orthorhombic ScInO3 [Pna21, No. 33]
functional: PBEsol
remark: doubtful: it includes the strain energy of another functional's geometry
ΔH_mix relative to In2O3 (Pbcn) and Sc2O3 (Pbcn): 18.58 meV per atom